| Compound | Symmetry | Case | Functional | Remark | K (= Z*w·ρ, j ∥ jump direction, negative along the electron flow) [μΩ cm] |
|---|---|---|---|---|---|
| Ag | Fm-3m | exchange of a solute Co atom with a neighboring Ag vacancy, 2.9 Å hop along (0, 0.5, 0.5) in fractional coordinates | r2SCAN + a wind-force scattering model | this method missed its lab check; rough, as its electronic state may switch along the path; the functionals differ widely | -117 |